First-principles data

Q: What does WC give for CaPbZrTiO₆ (Pm, #6) (remark: doubtful: the cell and its end members may not have kept one structure)?
A: The ΔH_mix relative to CaPbTi₂O₆ (Pmm2) and CaPbZr₂O₆ (Pmm2) is 7.506 meV/atom.